- amorphous In-Ga-Zn oxide (In:Ga:Zn = 1:3:6), Zn atom (bonded to 4 O at 1.94 to 2.04 Å), defect-free, quenched sample 7: LAK on r2SCAN geometries (remark: such values missed their lab check; a learned potential made the glass) quadrupole coupling C_Q of ⁶⁷Zn 22.8 MHz
- amorphous ternary oxide containing indium and zinc in a mole ratio of 1 to 3, Zn atom (bonded to 4 O at 1.94 to 2.04 Å), defect-free, quenched sample 5: r2SCAN with semicore states (remark: such values missed their lab check; a learned potential made the glass; the sign means little, as η is near 1) quadrupole coupling C_Q of ⁶⁷Zn 13.1 MHz
- amorphous Ga-Zn oxide (Ga:Zn = 1:1), Zn atom (bonded to 3 O; to 4 O without the defect; 1.62 Å from the defect) at an O vacancy (charge 0; the missing O was bonded to 1 Ga and 2 Zn; nearest metals Ga at 1.5 Å, Zn at 1.6 Å, Zn at 1.7 Å, Zn at 3.5 Å and Zn at 3.6 Å): r²SCAN (remark: such values missed their lab check; a learned potential made the glass) quadrupole coupling C_Q of ⁶⁷Zn 15.9 MHz, field-gradient asymmetry η 0.85
- amorphous In-Ga-Zn oxide (In:Ga:Zn = 5:1:6), Zn atom (bonded to 4 O at 1.97 to 2.03 Å), defect-free, quenched sample 6: LAK on r2SCAN geometries (remark: such values missed their lab check; a learned potential made the glass) quadrupole coupling C_Q of ⁶⁷Zn -8.4 MHz
- amorphous In-Ga-Zn oxide (In:Ga:Zn = 2:1:2), Zn atom (bonded to 4 O; 3.90 Å from the defect) at an O vacancy (charge 0; the missing O was bonded to 2 In and 1 Zn; nearest metals In at 1.9 Å, Zn at 2.3 Å, Zn at 2.6 Å, In at 2.7 Å and Zn at 3.2 Å): LAK on r2SCAN geometries (remark: such values missed their lab check; a learned potential made the glass; it may ionize in a larger cell) quadrupole coupling C_Q of ⁶⁷Zn 27.8 MHz
- amorphous In-Zn oxide (In:Zn = 1:5), Zn atom (bonded to 4 O; to 3 O without the defect; 2.37 Å from the defect) at interstitial H (charge -1; as a hydroxyl; nearest metals Zn at 2.2 Å, Zn at 2.3 Å, Zn at 2.4 Å, Zn at 2.4 Å and Zn at 2.5 Å): LAK on r2SCAN geometries (remark: such values missed their lab check; a learned potential made the glass; metals trap two of the electrons, and in HSE06 such forms are almost never as stable as charge +1; includes a lasting rearrangement of the glass) quadrupole coupling C_Q of ⁶⁷Zn 30.4 MHz
- amorphous Ga-Zn oxide (Ga:Zn = 1:5), Zn atom (bonded to 4 O at 1.91 to 2.08 Å) (the lower in coupling of 2 such), defect-free, quenched sample 4: r2SCAN with semicore states (remark: such values missed their lab check; a learned potential made the glass) quadrupole coupling C_Q of ⁶⁷Zn 25.0 MHz
- amorphous Ga-Zn oxide (Ga:Zn = 1:2), Zn atom (bonded to 4 O; to 5 O without the defect; 2.73 Å from the defect) at an O vacancy (charge +2; the missing O was bonded to 4 Zn; nearest metals Zn at 2.4 Å, Zn at 2.5 Å, Zn at 2.7 Å, Zn at 2.8 Å and Zn at 3.2 Å): LAK on r2SCAN geometries (remark: such values missed their lab check; a learned potential made the glass; the sign means little, as η is near 1) quadrupole coupling C_Q of ⁶⁷Zn 26.2 MHz
- amorphous In-Ga-Zn oxide (In:Ga:Zn = 1:1:2), Zn atom (bonded to 4 O; 3.20 Å from the defect) at an O vacancy (charge +2; the missing O was bonded to 1 Ga and 3 Zn; nearest metals Zn at 2.2 Å, Zn at 2.3 Å, Zn at 2.3 Å, Ga at 2.7 Å and Zn at 3.2 Å): LAK on r2SCAN geometries (remark: such values missed their lab check; a learned potential made the glass) quadrupole coupling C_Q of ⁶⁷Zn -26.5 MHz
- amorphous indium gallium zinc oxide with an atomic ratio of In:Ga:Zn = 1:4:1, Zn atom (bonded to 3 O and 1 H; to 4 O without the defect; 1.69 Å from the defect) at interstitial H (charge -1; as H on metal; nearest metals Zn at 1.7 Å, Zn at 1.7 Å, Ga at 2.6 Å, Ga at 3.1 Å and In at 3.3 Å): LAK on r2SCAN geometries (remark: such values missed their lab check; a learned potential made the glass; usually not the lowest form at this charge; the sign means little, as η is near 1) quadrupole coupling C_Q of ⁶⁷Zn 11.2 MHz
- amorphous In-Zn oxide (In:Zn = 1:2), Zn atom (bonded to 4 O; 3.42 Å from the defect) at an O vacancy (charge 0; the missing O was bonded to 4 Zn; nearest metals Zn at 1.4 Å, Zn at 1.6 Å, Zn at 1.7 Å, Zn at 2.3 Å and Zn at 3.1 Å): HSE06 on r2SCAN geometries (remark: such values missed their lab check; a learned potential made the glass) quadrupole coupling C_Q of ⁶⁷Zn -6.3 MHz
- amorphous indium gallium zinc oxide with an atomic ratio of In:Ga:Zn = 2:1:3, Zn atom (bonded to 4 O; 3.21 Å from the defect) at an O vacancy (charge 0; the missing O was bonded to 3 In and 1 Zn; nearest metals In at 2.2 Å, In at 2.3 Å, Zn at 2.4 Å, Zn at 3.2 Å and Zn at 3.2 Å): LAK on r2SCAN geometries (remark: such values missed their lab check; a learned potential made the glass; it may ionize in a larger cell; includes a lasting rearrangement of the glass; the sign means little, as η is near 1) quadrupole coupling C_Q of ⁶⁷Zn -13.1 MHz
- amorphous ternary oxide containing gallium and zinc in a mole ratio of 2 to 1, Zn atom (bonded to 4 O; 3.46 Å from the defect) at an O vacancy holding one H (charge +1; as H on metal; the missing O was bonded to 3 Ga; nearest metals Ga at 1.6 Å, Ga at 2.7 Å, Ga at 3.2 Å, Ga at 3.4 Å and Zn at 3.4 Å): HSE06 on r2SCAN geometries (remark: such values missed their lab check; a learned potential made the glass) quadrupole coupling C_Q of ⁶⁷Zn 33.6 MHz
- amorphous ternary oxide containing indium and zinc in a mole ratio of 5 to 1, Zn atom (bonded to 5 O; 3.48 Å from the defect) at an O vacancy holding two H (charge +2; as one H on metal and a hydroxyl; the missing O was bonded to 3 In; nearest metals In at 2.0 Å, In at 2.1 Å, In at 2.3 Å, Zn at 3.4 Å and In at 3.6 Å): r²SCAN (remark: such values missed their lab check; a learned potential made the glass) quadrupole coupling C_Q of ⁶⁷Zn -17.7 MHz, field-gradient asymmetry η 0.47
- amorphous In-Zn oxide (In:Zn = 1:1), Zn atom (bonded to 4 O at 1.95 to 2.05 Å), defect-free, quenched sample 7: LAK on r2SCAN geometries (remark: such values missed their lab check; a learned potential made the glass; the sign means little, as η is near 1) quadrupole coupling C_Q of ⁶⁷Zn 17.1 MHz
- amorphous indium gallium zinc oxide with an atomic ratio of In:Ga:Zn = 1:1:4, Zn atom (bonded to 5 O; to 4 O without the defect; 3.79 Å from the defect) at an O vacancy with one H 4.2 Å away (charge -1; as H on metal; the missing O was bonded to 1 In and 3 Zn; the metals nearest to the vacant site are Ga at 1.5 Å, In at 1.8 Å, Zn at 2.5 Å, Zn at 2.6 Å and Zn at 3.3 Å): HSE06 on r2SCAN geometries (remark: such values missed their lab check; a learned potential made the glass; metals trap two of the electrons, and in HSE06 such forms are almost never as stable as charge +1) quadrupole coupling C_Q of ⁶⁷Zn 15.8 MHz
- amorphous In-Ga-Zn oxide (In:Ga:Zn = 1:2:1), Zn atom (bonded to 4 O; 3.38 Å from the defect) at an O vacancy holding two H (charge 0; as two H on metals; the missing O was bonded to 1 In, 1 Ga and 1 Zn; nearest metals Zn at 1.8 Å, Ga at 2.1 Å, In at 2.6 Å, Ga at 3.1 Å and Ga at 3.2 Å): LAK on r2SCAN geometries (remark: such values missed their lab check; a learned potential made the glass) quadrupole coupling C_Q of ⁶⁷Zn 44.7 MHz
- non-crystalline InGaZnO$_4$ formed by cooling at 3 kelvin per picosecond, Zn atom (bonded to 4 O; 2.89 Å from the defect) at an O vacancy (charge +2; the missing O was bonded to 1 In and 1 Ga; nearest metals In at 2.3 Å, Zn at 2.9 Å, Ga at 3.1 Å, In at 3.2 Å and In at 3.3 Å): HSE06 on r2SCAN geometries (remark: such values missed their lab check; a learned potential made the glass; includes a lasting rearrangement of the glass) quadrupole coupling C_Q of ⁶⁷Zn -17.9 MHz
- amorphous indium gallium zinc oxide with an atomic ratio of In:Ga:Zn = 2:3:1, Zn atom (bonded to 5 O; 2.84 Å from the defect) at interstitial H (charge +1; as a hydroxyl; nearest metals Ga at 2.5 Å, Zn at 2.6 Å, Zn at 2.8 Å, In at 2.9 Å and In at 2.9 Å): LAK on r2SCAN geometries (remark: such values missed their lab check; a learned potential made the glass) quadrupole coupling C_Q of ⁶⁷Zn -13.3 MHz
- amorphous indium gallium zinc oxide with an atomic ratio of In:Ga:Zn = 10:1:1, Zn atom (bonded to 4 O; 2.88 Å from the defect) at interstitial H (charge -1; as H on metal; nearest metals In at 1.8 Å, In at 2.8 Å, Zn at 2.9 Å, Ga at 3.2 Å and In at 3.2 Å): LAK on r2SCAN geometries (remark: such values missed their lab check; a learned potential made the glass; usually not the lowest form at this charge; includes a lasting rearrangement of the glass) quadrupole coupling C_Q of ⁶⁷Zn -27.0 MHz
- amorphous indium gallium zinc oxide with an atomic ratio of In:Ga:Zn = 5:1:3, Zn atom (bonded to 4 O and 1 H; to 4 O without the defect; 1.73 Å from the defect) at an O vacancy holding one H (charge -1; as H on metal; the missing O was bonded to 2 In and 2 Zn; nearest metals In at 1.6 Å, In at 2.0 Å, Zn at 2.1 Å, Zn at 3.2 Å and Zn at 3.5 Å): r²SCAN (remark: such values missed their lab check; a learned potential made the glass; metals trap two of the electrons, and in HSE06 such forms are almost never as stable as charge +1) quadrupole coupling C_Q of ⁶⁷Zn 21.3 MHz, field-gradient asymmetry η 0.37